Compound & Symmetry & Theory & Modulus of rigidity [GPa] & E [GPa] & measured \\
\hline
Pb4OSe3 & Pm-3m & r²SCAN+rVV10 & 30 & 76 & - \\
Al13 Mn2 & P$\bar{1}$ & r²SCAN & 44 & 112 & - \\
LiMnP & Pnma & r²SCAN & 45 & 108 & - \\
Sn2 Sr1 & R$\bar{3}$m & r²SCAN & 24 & 61 & - \\
Ba1 O8 P2 Si1 & C2/m & r²SCAN+rVV10 & 64 & 156 & - \\
rutile-type SiO$_2$ & - & r²SCAN+rVV10 & 228 & 552 & shear modulus = 220 GPa (stishovite), Young's modulus = 536.2 GPa (stishovite) \\
B3 F1 Li2 N2 O2 & Cmc2$_1$ & r²SCAN & 151 & 360 & - \\
Mg2VO3 & Pmma & r²SCAN+U & 123 & 299 & - \\
Cu1 Fe1 O2 & Amm2 & r²SCAN+U & 40 & 111 & - \\
Ga2Nb3S6 & R32 & r²SCAN+rVV10 & 29 & 69 & - \\
KSr2Ni2O6 & I4/mmm & r²SCAN+U & 44 & 114 & - \\
gamma-LiFeO$_2$ & I4$_1$/amd & r²SCAN+U & 90 & 223 & - \\
Cu1 H9 In4 O12 & P1 & r²SCAN+rVV10 & 48 & 126 & - \\
Co1 Cr1 Cu1 H4 Ni1 & I$\bar{4}$m2 & r²SCAN & 55 & 148 & - \\
Li1 O4 Si1 V1 & P4$_1$22 & r²SCAN+U & 108 & 270 & - \\
Co$_6$C$_9$H$_{14}$Se$_6$ & Cm & r²SCAN & 9 & 23 & - \\
Co1 N2 Ta4 & Cmcm & r²SCAN & 118 & 312 & - \\
Ba2Sr2BiSbTe & P212121 & r²SCAN+rVV10 & 19 & 47 & - \\
Li1 Mn2 O3 & C2/m & r²SCAN+U & 70 & 180 & - \\
Co3 Se4 & Cmmm & r²SCAN & 28 & 75 & - \\
Be4 Hf1 Ir1 & F$\bar{4}$3m & r²SCAN & 91.5 & 235 & - \\
Cr1 I1 Te1 & P4$_1$2$_1$2 & r²SCAN+rVV10 & 19 & 48 & - \\
Ge1 P2 & Pnma & r²SCAN & 17 & 41 & - \\
Al1 Be1 Cu6 Ga4 Li5 Sc6 & P1 & r²SCAN & 54 & 134 & - \\
Co4 Hf1 Sb1 Sn2 Ti2 & Imm2 & PBEsol & 76 & 196 & - \\
Ba2Ta4Se3S5 & Pm & r²SCAN+rVV10 & 28 & 74 & - \\
Hg1 O3 Pb1 & R$\bar{3}$c & r²SCAN & 50 & 134 & - \\
Co1 Pb4 Pd5 Se4 & P2/m & r²SCAN & 25 & 65 & - \\
FeNb5O14 & C2/m & r²SCAN & 59 & 157 & - \\
AlMoO3 & R-3 & r²SCAN & 116 & 299 & - \\
Cu2 Ni1 O3 & Pmmn & r²SCAN+U & 65 & 166 & - \\
Ca2NbVO6 & P21/c & r²SCAN+U & 97 & 246 & - \\